DFT results

GGA-PBEsol run on Mg₂BeHgZn₂Te₆ (C2, monoclinic), +6.75% shear, axes [100] and [010] (remark: without LO-TO splitting) finished: highest zone-center phonon frequency = 447 cm⁻¹
HSE run on LaPdZn₂ (R3m, rhombohedral) finished: volume = 21.6 Å³ per atom
HSE run on Sc₂TiZnN (P4/mmm, tetragonal) finished: volume = 15.7 Å³ per atom
DFT-LDA run on NbRuB (P-62m, hexagonal) finished: density of states within about 0.2 eV of the Fermi level = 0.629 states/eV per atom
r²SCAN run on Ta₂MoSi (P4₂/mmc, tetragonal) finished: density = 12.74 g/cm³, mean distance to the nearest neighbour = 2.583 Å, lattice constant a = 5.033 Å, lattice constant c = 5.001 Å, mean distance from the Ta site to its 14 nearest neighbours = 2.918 Å
HSE run on SiGe (Iba2) finished: volume = 19.5 Å³ per atom
GGA-PBEsol run on Ga3AlNSbAs2 (Pm) finished: computed band gap = 0.00 eV
GGA-PBEsol run on CaAl₂P₂ (R-3m, rhombohedral) finished: bulk modulus = 71 GPa